DFT-LDA run on Hf1 Nb1 O4 [No. 65] (remark: doubtful: it includes the strain energy of another functional's geometry) finished: formation energy from the elements = -3.49 eV per atom
SevenNet-l3i5 (machine-learned potential) run on Nb2 O6 Pb1 Ta1 [No. 38] finished: formation energy from the elements = -1.90 eV per atom